Simulation summary

crystal  space group  functional  remark  result
TlIn2F7  C2/m  HSE06  -  computed band gap 4.9 eV
FeRuIrGe(001) surface  P21/m  r²SCAN  -  surface energy 1.8 J/m2
Sm23Mg4Pt7  P63mc  r²SCAN  4f levels left out  computed band gap 0.0 eV
Ag8MgAl7O16  R-3m  r²SCAN  -  shear modulus 60 GPa; Young's modulus 161 GPa
SrNb2Se4  P21/m  r2SCAN+rVV10  -  formation energy -1.3 eV/atom
cubic Ag3PO4(100) surface  -  r²SCAN  -  surface energy 0.5 J/m2
Pa5N7Te3(001) surface  P4/nmm  r²SCAN  -  surface energy 0.1 J/m2
ordered GaTe0.5Se0.5  P63mc  r2SCAN+rVV10  -  volume 27 Å³/atom